First-principles data

When Al$_3$PSe$_3$ in Pmn2$_1$ is calculated with DFT-r2SCAN, the volume is 23.7 A^3/atom. We ran DFT-r2SCAN on MgTa2Si2 in P4/mbm and found that its shear modulus is 98 GPa and its elastic modulus is 244 GPa. We ran DFT-r2SCAN on Y$_3$GaSi in Pmc2$_1$ and found that its density is 4.91 g/cc, its signed distance to the hull of all other phases (positive above) is 22 meV per atom, its cohesive energy is 4.69 eV/atom and its density of states at the Fermi level is 0.27 per eV per atom. When Ba2AsP5 in P1 is calculated with r2SCAN+rVV10, the enthalpy of formation is -0.80 eV/atom. When CsLi2Mn3Sn3 in Cmmm is calculated with DFT-r2SCAN, the maximum local magnetic moment is 4.32 μ_B, the μ_0M_s is 0.17 T, the absolute value of the spin polarization at E$_F$ is 8 % and the energetic preference for ferromagnetism over the lowest-lying alternative ordering is -71.3 meV per magnetic atom. When LaMgAs$_2$ in P4/nmm (spin polarization neglected) is calculated with DFT-r2SCAN, the enthalpy of formation is -1.08 eV/atom. We ran DFT-r2SCAN on Sb3AsO6 in P-1 and found that its volume is 17.8 A^3/atom. When CoI$_2$ in Pmc2$_1$ is calculated with r2SCAN+rVV10, the maximum local magnetic moment is 2.39 μ_B, the μ_0M_s is 0.00 T and the energetic preference for ferromagnetism over the lowest-lying alternative ordering is -60 meV per magnetic atom. We ran r2SCAN+rVV10 on KAu2BiP2 in C2/c and found that its shear modulus is 15 GPa and its elastic modulus is 42 GPa. We ran DFT-PBE on BaIn$_2$Te$_4$ in Cccm and found that its density is 5.27 g/cc, its signed distance to the hull of all other phases (positive above) is -48 meV per atom and its cohesive energy is 3.10 eV/atom. When BaRhSn in P4/nmm is calculated with DFT-PBE, the magnetic moment is 0.00 μB per atom. When MgCrN$_2$ in R$\bar{3}$m is calculated with DFT-r2SCAN, the density is 4.71 g/cc, the signed distance to the hull of all other phases (positive above) is 35 meV per atom, the cohesive energy is 4.53 eV/atom and the density of states at the Fermi level is 0.69 per eV per atom.